Computed values

Formula, Case, Method, Remark, Result
α-cristobalite SiO2(101) with 4.9 NH2 per nm², "reaction N-H* + SiH3(NiPr2) → N-SiH3* + HNiPr2 (first ligand exchange), 1.63 nm² cell", HSE06-D3(BJ)//r²SCAN+rVV10 with a ωB97M-V cluster correction, "not checked against measurements; the surface is metastable, as it has a lower form", "E_ads before reaction (negative = bound) -0.69 eV; net energy change from isolated reactants to isolated products -0.40 eV; energy change on going from infinitely separated reactants to surface-bound products, before any desorb -0.66 eV; desorption energy of the gas-phase product 0.26 eV"
"H-covered Si(001)-2×1, with one Ge atom just under the site", "reaction Si3H8(g) + H* → SiH3* + Si2H6(g) (exchange with a surface group; the molecule's Si atom gives one of its own H atoms to the leaving group, and takes the surface's) at a surface Si atom, 2.36 nm² cell", ωB97M-V//r²SCAN+rVV10 with a CCSD(T) cluster correction, not checked against measurements, reactant adsorption energy (negative if bound) -0.60 eV; E(separated products) − E(separated reactants) -0.27 eV; reaction energy excluding product desorption (separated reactants to adsorbed products) -0.68 eV; desorption energy of the gaseous product 0.41 eV
(111) face of silicon capped with hydrogen atoms, "reaction SiH4(g) + H* → SiH3* + H2(g) (exchange with a surface group; the molecule's Si atom gives one of its own H atoms to the leaving group, and takes the surface's) at a surface Si atom, 1.15 nm² cell", RPBE//r²SCAN+rVV10, not checked against measurements, reactant adsorption energy (negative if bound) 0.09 eV; E(separated products) − E(separated reactants) 0.05 eV; reaction energy excluding product desorption (separated reactants to adsorbed products) 0.05 eV; desorption energy of the gaseous product 0.00 eV
F-terminated bixbyite In₂O₃(111) (3.4 F nm⁻²), "ligand transfer F* + Sn(acac)2 → acac* + SnF(acac), which hands acac to a top In atom (originally bonded to 3 O and 3 F), 1.78 nm² cell", rev-vdW-DF2//r²SCAN+rVV10, not checked against measurements, "reactant adsorption energy before reaction (negative means binding) -1.09 eV; E(adsorbed products) − E(separated reactants) -1.39 eV; reaction energy ΔE = E(separated products) − E(separated reactants), lowest-energy surface structure found -0.42 eV"
β-Si₃N₄(0001) bearing 6.0 NH₂ groups and 6.0 NH groups per nm², "reaction N-H* + SiMe3(NMe2) → N-SiMe2(NMe2)* + CH4 (first ligand exchange), 1.50 nm² cell", ωB97M-V//r²SCAN+rVV10, not checked against measurements, reactant adsorption energy (negative if bound) -0.57 eV; E(separated products) − E(separated reactants) -1.13 eV; E_rxn at the most stable site found (separated products vs. separated reactants) -1.23 eV; reaction energy excluding product desorption (separated reactants to adsorbed products) -1.18 eV; desorption energy of the gaseous product 0.05 eV
(110) face of germanium capped with chlorine atoms, "reaction SiH4(g) + Cl* → H* + SiH3Cl(g) (exchange with a surface group; the two bonds swap partners) at a surface Ge atom, 1.36 nm² cell", ωB97M-V//r²SCAN+rVV10 with a CCSD(T) cluster correction, not checked against measurements; includes the strain of a crowded layer, reactant adsorption energy (negative if bound) -0.20 eV; E(separated products) − E(separated reactants) -0.65 eV; reaction energy excluding product desorption (separated reactants to adsorbed products) -0.95 eV; desorption energy of the gaseous product 0.30 eV
"4H-SiC(0001), with one OH on each top Si atom", "reaction O-H* + SiMe3(NMe2) → O-SiMe3* + HNMe2 (first ligand exchange), 0.98 nm² cell", HSE06-D3(BJ)//r²SCAN+rVV10, not checked against measurements; on the hexagonally stacked one of this polytype's two terraces, reactant adsorption energy (negative if bound) -0.62 eV; E(separated products) − E(separated reactants) -0.48 eV; reaction energy excluding product desorption (separated reactants to adsorbed products) -1.09 eV; desorption energy of the gaseous product 0.61 eV